First-principles data

Zn₂Sn₂AsP₃ [C2, no. 5]; TASK; computed difference between the minimum direct gap and the fundamental gap with the TASK functional: 0.00 eV